HSE06 ΔSCF on r2SCAN geometries predicts that a Zn atom (neighbours O at 1.94, 1.95 and 2.02 Å; H at 1.66 Å; nearest metal Zn at 2.93 Å; 1.66 Å from the defect) at an O vacancy holding two H (charge 0; as two H on metals; the missing O was bonded to 3 In and 1 Zn; nearest metals In at 2.1 Å, In at 2.3 Å, Zn at 2.3 Å, In at 2.4 Å and Zn at 2.9 Å) in amorphous InGaZnO4 (remark: not checked against measurements; a learned potential made the glass; includes a lasting rearrangement of the glass) has a Zn 2p core-level binding energy shift relative to the Zn average in the defect-free film of 0.16 eV.